{"formula": "CoZn3N", "sg": "P4/mmm, No. 123", "xc": "MACE-MPA-0 (machine-learned potential)", "remark": "doubtful: the cell and its end members may not have kept one structure", "energy of mixing from Co4N and Zn4N in the Pm-3m structure [meV/atom]": -13.74}
{"formula": "Co2Zn2N", "sg": "P4/mmm, No. 123", "xc": "LDA", "remark": "doubtful: it includes the strain energy of another functional's geometry", "energy of mixing from Co4N and Zn4N in the Pm-3m structure [meV/atom]": -209.3}